{"compound": "monoclinic PbMgBr4", "space_group": "P2/m, No. 10", "method": "r2SCAN+rVV10", "energy above hull [meV/atom]": 48, "cohesive energy [eV/atom]": 3.14, "density [g/cm³]": 4.95, "formation energy with spin-orbit coupling [eV/atom]": -1.286}
{"compound": "tetragonal WPt5Zn4", "space_group": "P4/mmm, No. 123", "method": "r²SCAN", "states at the Fermi level [per eV per atom]": 0.28}
{"compound": "tetragonal LaZr8", "space_group": "I4/mmm, No. 139", "method": "r²SCAN", "width of hyperbolic range [eV]": 0.00, "mean interband ε2 from 800 to 2500 nm": 47}
{"compound": "NaGe6As6", "space_group": "C2/m", "method": "r²SCAN", "elastic constant (C46) [GPa]": 3.0}
{"compound": "Sr3AuZn", "space_group": "Pmmn", "method": "r²SCAN", "calculated band gap [eV]": 0.00}
{"compound": "monoclinic Ba2Fe2Ge2N", "space_group": "C2/m, No. 12", "method": "r²SCAN", "quadrupole coupling size (N) [MHz]": 0.864, "highest NQR line (N) [MHz]": 0.696}
{"compound": "monoclinic RbKNaCl3", "space_group": "P21/m, No. 11", "method": "r2SCAN+rVV10", "mean Bader basin volume (Rb) [Å³]": 28.1, "mean Bader basin volume (K) [Å³]": 21.3, "mean Bader basin volume (Na) [Å³]": 9.8, "mean Bader basin volume (Cl) [Å³]": 37.6}
{"compound": "orthorhombic TbMn2O5", "space_group": "Pbam, No. 55", "method": "r2SCAN+U", "net moment without 4f moments [μB per formula unit]": 0.00}